According to HSE06 on r²SCAN geometries, an extra potassium atom in phosphosilicate glass with a 1:8 P-to-Si ratio (charge state +1, E_F at midgap, averaged over the lowest-energy site of each cell) (remark: not checked against measurements; the glass is a bond-switching model) has a solution energy relative to a free K atom of -3.39 eV.